Compound, Space group, Functional, Remark, Formation enthalpy [eV per atom], experiment
Ca2 O4 Sn1, "Pbam, No. 55", PBE+D3, -, -2.45, -
alpha-quartz SiO2, P3221, DFT-PBE, doubtful: it includes the strain energy of another functional's geometry, -2.68, formation enthalpy = -910.94 kJ/mol (alpha quartz)